Calculated properties

Cu monomer on Au(100) | r2SCAN+rVV10 | shortest distance to an Au atom at the most stable adsorption site: 2.50 angstrom | height above the topmost atom of the clean surface at the most stable adsorption site: 1.22 angstrom | QTAIM (Bader) charge at the minimum-energy site: 0.32 e | absolute value of the Hirshfeld-projected spin moment on the adatom, most stable site: 0.00 Bohr magnetons
In dangling bond (backed by two P and one O) with Si in place of the In near the interface of Al2O3 on In-terminated InP(001), 0.3 Å into the InP from interface 2, the lower cation-terminated (001) face of InP against Al2O3 | HSE (remark: one site in one model; the defect moves or rebonds away from this site) | net spin magnetic moment in charge state -2: 0.00 Bohr magnetons | shortest interatomic distance from the Si atom to a bonded neighbour, P, charge state -2: 2.384 angstrom | intrinsic atomic orbital (IAO) partial charge of Si in charge state -2: -0.03 e
thermal Co(iPr-amd)2/SiH4 ALD process for Co on Co(0001), doses: 10 Pa for 2 s then 100 Pa for 10 s, with 5 s purges, iPr-amd: N,N'-diisopropylacetamidinate | a mean-field microkinetic model on r2SCAN+rVV10//rev-vdW-DF2 (worse than guessing on published processes) (remark: this model missed its lab check; the precursor already loosens a ligand as it lands; the model has no sink for the precursor's carbon, so any that stays limits growth; the precursor may be bound too weakly, as this method favours another spin; saturation is unsure, as dense layers rebuild the surface; no growth of Co, with solid Si3N4 favoured; that may be false, as this functional puts deposition too far uphill) | net Co atom uptake per ALD cycle at 100 °C: 0.00 atoms/nm²
Mo-doped MgZnO2 (Pmc2₁) with 3.12% of the Mg sites replaced by Mo (6.6×10²⁰ cm⁻³), ordered alloy, periodic array of neutral dopants, at the undoped r2SCAN lattice, site symmetry 1, no spin-orbit coupling | r²SCAN (remark: not checked against measurements; another form is close in energy, and other methods may prefer it) | energy shift of the top of the valence band on doping, with the cores of the host atoms lined up: -0.014 eV | remaining spectral weight at the top of the valence band: 91 % | VBM weight on Mo: 0.1 % | Ev(minority spin) − Ev(majority spin): 0.005 eV | conduction-band shift ΔEc relative to the undoped crystal, aligned at the host cores: -0.101 eV | spectral weight retained by the conduction band edge: 64 %
clean Mo(110) surface, band of the up-and-down vibration of H bonded to three Mo (mixed with the in-plane vibration of H bonded to three Mo; one mode per cell) at the reacting site after the step C5H5* → C5H4* + H* (earlier: Cp is adsorbed alone), 1.1 nm² cell | r2SCAN+rVV10 (remark: the product may have lower forms) | portion of the band attributable to the stated motion: 66 %
O vacancy close to the interface of polar 4H-SiC surfaces with nitrided SiO2, 2.0 Å into the amorphous SiO2 from interface 1, the Si face, (0001), of 4H-SiC against nitrided SiO2, at a site bonded to 2 Si, Fermi level at the VBM of 4H-SiC, against O2 molecules | HISS (remark: one site in one model; the carrier is trapped on other atoms nearby; its rebonding leaves an atom further out short of a bond; not checked against measurements) | defect formation energy in charge state +1: 3.47 eV
clean Cu(100) surface, C atom (in C5MoO5; bonded to O and Mo, and to Cu of the surface; one of 4 alike) of reacted Mo(CO)6 (split into C5MoO5 (on Cu) and CO (on Cu)), coverage 0.99 per nm² | r2SCAN+rVV10 (remark: other products may be lower) | d_C-O: 1.16 angstrom | d_C-Mo: 2.06 angstrom | d(C–Cu_surf): 2.25 angstrom | height along the surface normal, measured from the adsorbate-free slab's topmost heavy atom: 2.3 angstrom
SiCl2 on the Co/Si-terminated (100) surface of CoSi at an initial O coverage of 10.2 atoms nm⁻², 1.17 nm² cell | rev-vdW-DF2 (remark: this method missed its lab check on clean surfaces; the surface itself rearranges; the layer rearranges into a lower form than its reference; may include a further rebuilding of the surface) | E_ads − E_ads(clean surface), positive if weaker: 0.11 eV